Computed values

When Mg8SeSTe6 (space group Pm) is calculated with TPSSh, the enthalpy of mixing ΔH<sub>mix</sub> from the Pmn21 end members Mg<sub>4</sub>STe<sub>3</sub> and Mg<sub>4</sub>SeTe<sub>3</sub> is 0.773 meV/atom.